Simulation summary

Q: What does r²SCAN with HSE06 band edges give for a Be_B center in monoclinic ZnTi(BO3)2 (space group P21/c)?
A: The (0/-1) CTL above the VBM is 1.03 eV and the (0/-1) CTL below the CBM is 3.35 eV.

Q: What does r²SCAN with HSE06 band edges give for a Mg_Y center in orthorhombic CaY2O4 (space group Cmcm)?
A: The (0/-1) CTL above the VBM is 1.16 eV and the (0/-1) CTL below the CBM is 3.56 eV.

Task: estimate the r²SCAN+rVV10 with HSE06 band edges result for an O_Br center in monoclinic ordered Cs0.4Rb0.6Br (space group C2/m) (on the 4i (0.21, 0, 0.3) site).
Answer: (+2/+1) CTL above the VBM 0.03 eV, (+2/+1) CTL below the CBM 5.17 eV, (+1/0) CTL above the VBM 1.42 eV, (+1/0) CTL below the CBM 3.78 eV, (0/-1) CTL above the VBM 3.25 eV and (0/-1) CTL below the CBM 1.94 eV

Q: What does r²SCAN with HSE06 band edges give for a V_In center in tetragonal Sr2InTaO6 (space group I4/m) (remark: further charges may be stable; The perfect crystal gains by a distortion that a defect or a carrier set off in another calculation, so it is probably unstable at 0 K, and these numbers are for the undistorted form)?
A: The (+1/-3) CTL above the VBM is 1.52 eV and the (+1/-3) CTL below the CBM is 4.38 eV.